transition-state theory on rev-vdW-DF2 on r2SCAN+rVV10 geometries gives one H2O molecule in amorphous MgSiO3 network (remark: not checked against measurements; a learned potential made the glass; may hold only below about 10^-10 Pa; for the intact gas, which may also react with the glass; uncertain by an order of magnitude or more; a real film may be far more permeable; in some cells a lower path may be missing, or one of the path's saddles is unconfirmed, so the barrier may be too low, or the gas reacts beyond the saddle, or the top is approximate, as no saddle converged) a lg P at 25 °C (permeability P in mol/(m·s·Pa), dilute permeant, median over 5 cells) of -41.4. transition-state theory on PBE0-D3(BJ) on r2SCAN+rVV10 geometries gives one H2O molecule in amorphous As2Se3 network (remark: not checked against measurements; a learned potential made the glass; uncertain by an order of magnitude or more; a real film may be far more permeable; in some cells one of the path's saddles is unconfirmed, so the barrier may be too low, or a lower path may be missing) a lg P at 200 °C (permeability P in mol/(m·s·Pa), dilute permeant, median over 5 cells) of -18.4 and a lg P at 400 °C (permeability P in mol/(m·s·Pa), dilute permeant, median over 5 cells) of -17.5. transition-state theory on r2SCAN+rVV10 gives one HF molecule in Si44O66 model of amorphous SiOₓ with x = 1.5 (at one cell's bottleneck, in a ring of 14 Si and 12 O atoms, centred 3.04 Å from the nearest atom of the undisturbed glass, closest contact H to O 2.68 Å) (remark: not checked against measurements; the glass is a bond-switching model; may hold only below about 10^2 Pa; a lower path may be missing; uncertain by an order of magnitude or more; a real film may be far more permeable) a log10 of that cell's dilute-gas permeability in mol/(m s Pa) at 25 °C of -8.8. transition-state theory on r2SCAN+rVV10 gives one HF molecule in SiO2 glass of ordinary density modelled by the bond-switching method (at one cell's bottleneck, in a ring of 7 Si and 7 O atoms, centred 2.45 Å from the nearest atom of the undisturbed glass, closest contact H to O 1.62 Å) (remark: not checked against measurements; the glass is a bond-switching model; uncertain by an order of magnitude or more; a real film may be far more permeable) a log10 of that cell's dilute-gas permeability in mol/(m s Pa) at 200 °C of -14.7, a log10 of that cell's dilute-gas permeability in mol/(m s Pa) at 400 °C of -14.7 and a log10 of that cell's dilute-gas permeability in mol/(m s Pa) at 900 °C of -14.7.